DFT results

Within MACE-MPA-0 (machine-learned potential), ZnCoTiSc (P4mm) is found to have a formation energy of -0.34 eV per atom.

C6H12N2Te4Sn (C2/c) was studied in r2SCAN+rVV10, where its formation energy equals 0.01 eV per atom.

Within PBEsol, AgYSe$_2$ (C2/m) is found to have a formation energy of -1.21 eV per atom.

Within WC, Al$_3$ZnNiPtZr$_3$ (P$\bar{6}$) (remark: doubtful: it includes the strain energy of another functional's geometry) is found to have a formation energy of -0.74 eV per atom.

Ga$_3$Pt$_4$ScSr$_2$ (P$\bar{4}$m2) was studied in HSE06 (remark: doubtful: it includes the strain energy of another functional's geometry), where its formation energy equals -1.01 eV per atom.

BiLaBa$_2$O$_6$ (C2/m) was studied in WC (remark: doubtful: it includes the strain energy of another functional's geometry), where its formation energy equals -2.44 eV per atom.

Cs2KHTe2O8 (C2/m) was studied in HSE06, where its formation energy equals -1.24 eV per atom.

Sn$_3$TiSSe$_7$ (P3m1) was studied in AM05 (remark: doubtful: it includes the strain energy of another functional's geometry), where its formation energy equals -0.51 eV per atom.

Within r2SCAN+rVV10, Sn$_3$WSe$_8$ (P3m1) is found to have a formation energy of -0.34 eV per atom.

Mo$_6$PbC$_3$Ge$_4$ (R3m) was studied in r2SCAN, where its formation energy equals 0.64 eV per atom.

ZnAsP (I2$_1$2$_1$2$_1$) was studied in HSE06 (remark: doubtful: it includes the strain energy of another functional's geometry), where its formation energy equals -0.18 eV per atom.

Within r2SCAN, ThSeF$_2$ (Pmmn) is found to have a formation energy of -3.58 eV per atom.

Within PBEsol, Cu$_3$AsTe$_4$ (Pm) is found to have a formation energy of 0.04 eV per atom.

LaMg$_4$Ge$_3$ (P4/mmm) was studied in MS1, where its formation energy equals -0.43 eV per atom.

CoNi3Se2S2 (Cmm2) was studied in PBEsol, where its formation energy equals -0.36 eV per atom.

CuAl2-type FeGe$_2$ was studied in rSCAN, where its formation energy equals 0.09 eV per atom.

Co2Ga3 (P-3m1) was studied in SevenNet-0 (machine-learned potential), where its formation energy equals -0.31 eV per atom.

Within SCAN+rVV10, Na$_3$ClBr$_2$ (P$\bar{3}$m1) is found to have a formation energy of -2.00 eV per atom.

Within PBEsol, Mo$_3$Ta$_4$ (I4mm) is found to have a formation energy of -0.13 eV per atom.

Within mBEEF, Ag$_3$TeSe$_4$ (Pm$\bar{3}$m) (50% unlike-species pairs, C2/m ordering) (remark: doubtful: it includes the strain energy of another functional's geometry) is found to have a formation energy of 0.01 eV per atom.

Within PET-OMat-S (machine-learned potential), ZnHg$_2$Mg$_2$Se$_5$ (R3m) is found to have a formation energy of -0.70 eV per atom.

AgNi$_4$Ir (P3m1) was studied in HSE06, where its formation energy equals 0.04 eV per atom.

Within r2SCAN+D3(BJ), Al$_4$Si$_2$SeS (P1) (remark: doubtful: it includes the strain energy of another functional's geometry) is found to have a formation energy of -0.36 eV per atom.

Within SCAN+rVV10, TaRbCs$_2$OF$_5$ (I4mm) (remark: doubtful: it includes the strain energy of another functional's geometry) is found to have a formation energy of -3.03 eV per atom.

Within HSE06, MgAl2Se2S2 (P-4) is found to have a formation energy of -1.23 eV per atom.

Zr2Pt6B (Fm-3m) was studied in vdW-DF3-opt1, where its formation energy equals -0.76 eV per atom.

Within r2SCAN, Hf$_3$O$_5$ (C2/c) (remark: doubtful) is found to have a formation energy of -3.40 eV per atom.

Within r2SCAN, Nb$_3$Hf$_2$Te$_4$ (Cm) is found to have a formation energy of -0.61 eV per atom.

Within r2SCAN, Al2GaSb2As (I4mm) is found to have a formation energy of 0.00 eV per atom.

Au$_2$SrBaS$_2$Br$_2$ (P4mm) was studied in TM (remark: doubtful: it includes the strain energy of another functional's geometry), where its formation energy equals -1.20 eV per atom.

Within SevenNet-l3i5 (machine-learned potential), MoP$_2$ (Cmc2$_1$) is found to have a formation energy of -0.57 eV per atom.

Fe$_7$Ge (I4/mmm) was studied in PBEsol, where its formation energy equals -0.08 eV per atom.